Computed values

According to r2SCAN + T-matrix and Boltzmann transport, indium substituting for carbon (InC) in 4H-SiC (space group No. 186) (4H polytype, hexagonal (h) C site, charge -1, no free-carrier scattering, 1e20 defects/cm³, averaged over directions) (remark: this method missed its lab check on dopants that give free carriers; the defect's scattering is probably a little low) has a lattice thermal conductivity κL at room temperature including only the force-constant perturbation of the defect of 238 W/mK.